First-principles data

Calculations on the (010) surface of AlGaPAs [Pmc21] (20.4 Å film) with GGA-PBEsol yield a mean distance to the nearest neighbour of 2.380 Å, a distance between the film's outermost nuclei of 18.60 Å and a shortest distance between two atoms of 2.350 Å.